{"formula": "amorphous indium zinc oxide with an atomic In:Zn ratio of 5:1", "case": "In atom (bonded to 5 O; to 6 O without the defect; 2.62 Å from the defect) at an O vacancy holding one H (charge +1; as H on metal; the missing O was bonded to 4 In and 1 Zn; nearest metals Zn at 1.9 Å, In at 2.4 Å, In at 2.6 Å, In at 2.8 Å and In at 2.8 Å)", "xc": "r²SCAN", "remark": "such values missed their lab check, which had only other elements; a learned potential made the glass", "¹¹⁵In NMR quadrupolar coupling parameter C_Q [MHz]": -189, "η (EFG)": 0.21}
{"formula": "amorphous In-Ga-Zn oxide (In:Ga:Zn = 1:1:2)", "case": "In atom (bonded to 5 O; to 6 O without the defect; 2.45 Å from the defect) at an O vacancy (charge +2; the missing O was bonded to 1 In, 1 Ga and 2 Zn; nearest metals Zn at 2.4 Å, In at 2.5 Å, Zn at 2.7 Å, Zn at 2.9 Å and Ga at 3.0 Å)", "xc": "HSE06 on r²SCAN geometries", "remark": "such values missed their lab check, which had only other elements; a learned potential made the glass; includes a lasting rearrangement of the glass; the sign means little, as η is near 1", "¹¹⁵In NMR quadrupolar coupling parameter C_Q [MHz]": -285}
{"formula": "amorphous indium gallium zinc oxide with an atomic ratio of In:Ga:Zn = 2:2:1", "case": "In atom (bonded to 6 O; to 5 O without the defect; 2.54 Å from the defect) at interstitial H (charge +1; as a hydroxyl; nearest metals In at 2.5 Å, In at 2.7 Å, In at 2.7 Å, In at 2.7 Å and Zn at 2.7 Å)", "xc": "LAK on r²SCAN geometries", "remark": "such values missed their lab check, which had only other elements; a learned potential made the glass; includes a lasting rearrangement of the glass", "¹¹⁵In NMR quadrupolar coupling parameter C_Q [MHz]": 298}
{"formula": "amorphous form of InGaZnO4", "case": "In atom (bonded to 6 O; to 5 O without the defect; 3.59 Å from the defect) at interstitial H (charge -1; as H on metal; nearest metals In at 1.8 Å, Zn at 2.0 Å, Ga at 2.9 Å, Ga at 3.0 Å and Ga at 3.2 Å)", "xc": "r²SCAN", "remark": "such values missed their lab check, which had only other elements; a learned potential made the glass; usually not the lowest form at this charge; includes a lasting rearrangement of the glass", "¹¹⁵In NMR quadrupolar coupling parameter C_Q [MHz]": -286, "η (EFG)": 0.56}
{"formula": "amorphous indium gallium zinc oxide with an atomic ratio of In:Ga:Zn = 2:1:1", "case": "In atom (bonded to 6 O; to 5 O without the defect; 3.03 Å from the defect) at interstitial H (charge -1; as a hydroxyl; nearest metals Ga at 2.4 Å, In at 2.7 Å, In at 2.7 Å, In at 2.8 Å and In at 2.8 Å)", "xc": "LAK on r²SCAN geometries", "remark": "such values missed their lab check, which had only other elements; a learned potential made the glass; metals trap two of the electrons, and in HSE06 such forms are almost never as stable as charge +1", "¹¹⁵In NMR quadrupolar coupling parameter C_Q [MHz]": -317}
{"formula": "amorphous indium gallium oxide with an atomic In:Ga ratio of 2:1", "case": "In atom (bonded to 5 O at 2.03 to 2.45 Å), non-defective cell, melt-quench realization 1", "xc": "r²SCAN", "remark": "such values missed their lab check, which had only other elements; a learned potential made the glass", "¹¹⁵In NMR quadrupolar coupling parameter C_Q [MHz]": 183, "η (EFG)": 0.40}
{"formula": "amorphous indium zinc oxide with an atomic In:Zn ratio of 2:1", "case": "In atom (bonded to 6 O at 2.13 to 2.36 Å), non-defective cell, melt-quench realization 2", "xc": "HSE06 on r²SCAN geometries", "remark": "such values missed their lab check, which had only other elements; a learned potential made the glass", "¹¹⁵In NMR quadrupolar coupling parameter C_Q [MHz]": -220}
{"formula": "amorphous indium gallium zinc oxide with an atomic ratio of In:Ga:Zn = 3:1:2", "case": "In atom (neighbours O at 2.06, 2.06, 2.11 and 2.14 Å; nearest metal Zn at 3.19 Å; 2.31 Å from the defect) at an O vacancy (charge +2; the missing O was bonded to 2 In and 1 Ga; nearest metals In at 2.3 Å, In at 2.4 Å, Ga at 2.6 Å, Zn at 3.4 Å and Ga at 3.5 Å)", "xc": "HSE06 on r²SCAN geometries", "remark": "such values missed their lab check, which had only other elements; a learned potential made the glass", "¹¹⁵In NMR quadrupolar coupling parameter C_Q [MHz]": 195, "η (EFG)": 0.52}
{"formula": "amorphous In2O3", "case": "In atom (bonded to 5 O; to 6 O without the defect; 2.54 Å from the defect) at an O vacancy (charge 0; the missing O was bonded to 4 In; nearest metals In at 1.6 Å, In at 1.8 Å, In at 2.2 Å, In at 2.5 Å and In at 3.6 Å)", "xc": "HSE06 on r²SCAN geometries", "remark": "such values missed their lab check, which had only other elements; a learned potential made the glass", "¹¹⁵In NMR quadrupolar coupling parameter C_Q [MHz]": 248}
{"formula": "amorphous indium gallium zinc oxide with an atomic ratio of In:Ga:Zn = 5:1:3", "case": "In atom (bonded to 5 O and 1 H; to 6 O without the defect; 2.05 Å from the defect) at an O vacancy holding one H (charge +1; as H on metal; the missing O was bonded to 3 In and 1 Zn; nearest metals In at 2.0 Å, In at 2.4 Å, In at 2.5 Å, Zn at 2.9 Å and In at 3.4 Å)", "xc": "r²SCAN", "remark": "such values missed their lab check, which had only other elements; a learned potential made the glass; the structure isn't a minimum in HSE06", "¹¹⁵In NMR quadrupolar coupling parameter C_Q [MHz]": 157, "η (EFG)": 0.86}
{"formula": "amorphous indium zinc oxide with an atomic In:Zn ratio of 1:2", "case": "In atom (bonded to 5 O at 2.08 to 2.18 Å), non-defective cell, melt-quench realization 2", "xc": "LAK on r²SCAN geometries", "remark": "such values missed their lab check, which had only other elements; a learned potential made the glass", "¹¹⁵In NMR quadrupolar coupling parameter C_Q [MHz]": 148}
{"formula": "amorphous In-Zn oxide (In:Zn = 1:1)", "case": "In atom (bonded to 6 O at 2.17 to 2.28 Å), defect-free, quenched sample 2", "xc": "r²SCAN", "remark": "such values missed their lab check, which had only other elements; a learned potential made the glass", "¹¹⁵In NMR quadrupolar coupling parameter C_Q [MHz]": -141, "η (EFG)": 0.56}
{"formula": "amorphous indium gallium oxide with an atomic In:Ga ratio of 1:1", "case": "In atom (bonded to 6 O; 2.04 Å from the defect) at an O vacancy (charge +2; the missing O was bonded to 1 In and 3 Ga; nearest metals In at 2.0 Å, Ga at 2.3 Å, Ga at 2.5 Å, Ga at 2.6 Å and Ga at 2.9 Å)", "xc": "LAK on r²SCAN geometries", "remark": "such values missed their lab check, which had only other elements; a learned potential made the glass", "¹¹⁵In NMR quadrupolar coupling parameter C_Q [MHz]": -209}
{"formula": "amorphous indium gallium zinc oxide with an atomic ratio of In:Ga:Zn = 4:2:3", "case": "In atom (bonded to 5 O and 1 H; to 5 O without the defect; 2.16 Å from the defect) at an O vacancy holding one H (charge +1; as H on metal; the missing O was bonded to 1 In, 1 Ga and 1 Zn; nearest metals Ga at 2.0 Å, Zn at 2.0 Å, In at 2.2 Å, In at 3.2 Å and In at 3.3 Å)", "xc": "r²SCAN", "remark": "such values missed their lab check, which had only other elements; a learned potential made the glass; includes a lasting rearrangement of the glass", "¹¹⁵In NMR quadrupolar coupling parameter C_Q [MHz]": -213, "η (EFG)": 0.47}
{"formula": "amorphous indium gallium zinc oxide with an atomic ratio of In:Ga:Zn = 2:1:2", "case": "In atom (with a share of the trapped electrons; neighbours O at 2.11, 2.18, 2.34 and 2.39 Å; nearest metal Ga at 2.70 Å; 2.01 Å from the defect) at an O vacancy (charge 0; the missing O was bonded to 3 In and 1 Ga; nearest metals Ga at 1.8 Å, In at 2.0 Å, In at 2.4 Å, In at 2.5 Å and Ga at 3.5 Å)", "xc": "r²SCAN", "remark": "such values missed their lab check, which had only other elements; a learned potential made the glass", "¹¹⁵In NMR quadrupolar coupling parameter C_Q [MHz]": -304, "η (EFG)": 0.23}
{"formula": "amorphous indium gallium zinc oxide with an atomic ratio of In:Ga:Zn = 2:1:3", "case": "In atom (bonded to 5 O; 2.67 Å from the defect) at an O vacancy holding two H (charge +2; as one H on metal and a hydroxyl; the missing O was bonded to 1 In and 2 Zn; nearest metals Zn at 1.9 Å, In at 2.2 Å, Zn at 2.4 Å, In at 3.1 Å and Zn at 3.6 Å)", "xc": "r²SCAN", "remark": "such values missed their lab check, which had only other elements; a learned potential made the glass", "¹¹⁵In NMR quadrupolar coupling parameter C_Q [MHz]": 196, "η (EFG)": 0.32}